MACE-MPA-0 (machine-learned potential) gives In4Sb3Bi [P-43m] (+3% (001) biaxial strain) a frequency of the lowest Γ-point optical mode (negative values denote imaginary frequencies) of 39.85 cm⁻¹.

PBEsol predicts that CaMo2O4 [I4_1/amd] (+3.6% uniaxial strain parallel to [100]) has a magnetic moment of 0.0 μ_B/atom.

PBEsol+DMFT predicts that HfTaNb2Ge2 [I4mm] has a largest local d moment surviving at long times in the paramagnet of 0.079 μ_B, a max. d-shell μ_inst of 1.696 μ_B and a quasiparticle mass renormalization of 1.037.

rev-vdW-DF2 predicts that BaAg2Pb2 [I4/mmm] has a frequency of the lowest Γ-point optical mode (negative values denote imaginary frequencies) of -33.15 cm⁻¹.

PBEsol gives Sn3PbSi2 [Imm2] (+1.2% (100) biaxial strain) (remark: without LO-TO splitting) a highest Γ-point phonon frequency of 313 cm⁻¹.

PBEsol gives ordered Sn0.5Ge1.5C [P3m1] a density of states within about 0.2 eV of the Fermi energy of 0.150 states/eV per atom, a modulus of rigidity (Hill average) of 51.57 GPa, a Young's modulus (Voigt–Reuss–Hill average) of 131.8 GPa, a stiffness matrix element C11 of 157.7 GPa, a stiffness matrix element C12 of 64.11 GPa and a stiffness matrix element C13 of 57.50 GPa.

r2SCAN gives Ti3VNiZn [Imm2] (remark: doubtful: the cell and its end members may not have kept one structure) an alloy formation enthalpy from the P4/mmm parent compounds Ti4NiZn and V4NiZn of 52.07 meV/atom.

r²SCAN+rVV10 gives WOBr3 [C2/m] (-2% uniaxial strain parallel to [100]) a V/N of 24 Å3/atom.

HSE06 predicts that NbGa [Cmcm] (-0.5% biaxial strain in the (010) plane) has an average electron speed at the Fermi level of 4.803 10⁵ m/s, an energy difference ΔE with respect to the unstrained lattice of 0.872 meV/atom and a mean in-plane stress σ∥ (positive = tensile) of -1.716 GPa.

PBEsol predicts that SrCAs2 [R-3m] (remark: without LO-TO splitting) has a highest Γ-point phonon frequency of 1099 cm⁻¹.

PET-OMat-S (machine-learned potential) predicts that Lu2RuNi3 [R-3m] (-3.6% (10-10) biaxial strain, out-of-plane dimension fixed) (remark: without LO-TO splitting) has a highest Γ-point phonon frequency of 334 cm⁻¹.

r2SCAN gives As2O3 [P31c] (2.5 GPa) a lattice parameter a of 7.587 Å, a lattice parameter c of 5.538 Å, a ρ_calc of 4.761 g/cc, an average distance from each atom to its closest neighbor of 1.799 Å, a shortest O–neighbor distance in the first coordination shell of 1.793 Å and a maximum first-shell bond length around oxygen of 1.855 Å. As measured, As2O3 (phase not stated) at ambient pressure has a density of 3870 kg/m³.

PET-OMAD-S (machine-learned potential) gives Rb3TaO8 [I-42m] a frequency of the lowest Γ-point optical mode (negative values denote imaginary frequencies) of 32.89 cm⁻¹.

vdW-DF3-opt2 gives ordered Mg0.2Zn0.8S0.2Se0.8 [I-4m2] (+1% uniaxial strain parallel to [001]) an energy difference ΔE with respect to the unstrained lattice of 0.238 meV/atom and a stress along the uniaxial loading direction (positive for tension) of 0.451 GPa.

PBEsol gives CaMg2Al2N4 [Cm] a directional harmonic mean hole mass ⟨1/mh*⟩⁻¹ of 1.117 m0, a modulus of rigidity (Hill average) of 78.10 GPa, a Young's modulus (Voigt–Reuss–Hill average) of 196.1 GPa, a VRH Poisson's ratio of 0.255 and an isotropic aggregate VP of 8.804 km s⁻¹.

AM05 predicts that TaNb2W3C3 [P3m1] (remark: doubtful: it includes the strain energy of another functional's geometry) has a formation energy of -0.4 eV/atom.

PBEsol gives K2PbSnSb2 [P3m1] a formation energy of -0.3 eV/atom.

PET-OMat-S (machine-learned potential) predicts that NbW2RuC4 [Cmm2] has a frequency of the lowest Γ-point optical mode (negative values denote imaginary frequencies) of 166.6 cm⁻¹.

PET-MAD-S 1.6 (machine-learned potential) gives Cu2AlBSe4 [I-4] (ε = +3% along [001], all other strain components zero) (remark: without LO-TO splitting) a highest Γ-point phonon frequency of 506 cm⁻¹.

r²SCAN+D3(BJ) predicts that ordered NaGaS0.5Te1.5 [P3m1] has a frequency of the lowest Γ-point optical mode (negative values denote imaginary frequencies) of -43.08 cm⁻¹.

PBEsol predicts that MgLa2HfO6 [C2/m] has a V/N of 13 Å3/atom.

r2SCAN predicts that B2 NiMn [Pm-3m] (-1.6% uniaxial strain along [110]) has a density of states within about 0.2 eV of the Fermi energy of 0.477 states/eV per atom, an average electron speed at the Fermi level of 4.495 10⁵ m/s, a spin polarization near EF of -32.56 %, a largest atomic spin magnetic moment of 3.852 μ_B, an energy difference ΔE with respect to the unstrained lattice of 1.487 meV/atom and a stress along the uniaxial loading direction (positive for tension) of -1.581 GPa.

PBEsol predicts that TiFe [Cmmm] (at the lattice parameters of MnFe) has a magnetic moment of 0.3 μ_B/atom.

HSE06 gives Rb4RhO4 [C2/m] (remark: without LO-TO splitting) a highest Γ-point phonon frequency of 674 cm⁻¹.

PET-OMAD-S (machine-learned potential) predicts that ordered Al0.25Sc0.25In0.5N [P2/m] has a formation energy of -0.7 eV/atom.

rVV10 predicts that SiSe2F5 [C2/m] (remark: without LO-TO splitting) has a highest Γ-point phonon frequency of 780 cm⁻¹.

LDA gives HgBiP [P3m1] a formation energy of 0.1 eV/atom.

HSE06 predicts that Ni4Al [I4/m] has a density of states within about 0.4 eV of the Fermi energy of 0.687 states/eV per atom.

AM05 gives CdZn2SSe2 [Cm] a directional harmonic mean hole mass ⟨1/mh*⟩⁻¹ of 0.244 m0.

PBEsol gives ordered Sr2Sn0.5Ge0.5O4 [C2/m] a V/N of 14 Å3/atom.

r²SCAN+D3(BJ)-ATM gives Cs5CuO2Te [P4/mmm] (0.5 GPa) a V/N of 36 Å3/atom.

r2SCAN predicts that NaBaAgSnS4 [I-4] (3 GPa) has a static dielectric constant of 11.